Q: What does DFT (r2SCAN) give for a-SiO₂/largely crystalline HfO₂ with a dipole layer of mixed oxide, 75% U plus 25% Al (remark: a learned potential made the glass)?
A: The ΔVT is -0.113 V, the Δt (thickness added to the stack) is 3.650 Å and the E_form per cation w.r.t. crystalline oxide is 0.354 eV.

Q: What does r²SCAN+rVV10 with HSE06 band edges give for the orthorhombic InS(100)/cubic CaF₂(110) interface?
A: The barrier height for holes going from InS to CaF₂ is 1.82 eV and the barrier height for electrons going from CaF₂ to InS is -5.79 eV.

Q: What does r²SCAN with HSE06 band edges give for a VPt contact on c-BN(001) (remark: this method failed its lab check)?
A: The ΦBn is 3.27 eV and the ΦBp is 2.51 eV.

Q: What does r²SCAN+rVV10 with HSE06 band edges give for P21/m ZrS3(001) on Cmc21 Si2N2O(110)?
A: The barrier height for holes going from ZrS₃ to Si₂N₂O is -0.13 eV and the barrier height for electrons going from Si₂N₂O to ZrS₃ is -4.81 eV.